Calculated properties

At the r2SCAN meta-GGA level, the asymmetric 48.6° grain boundary (2 -5 0)/(-14 -1 8) (Σ87) in bcc Mo shows a radius of the largest empty sphere, measured to the nearest nucleus of 2.31 Å.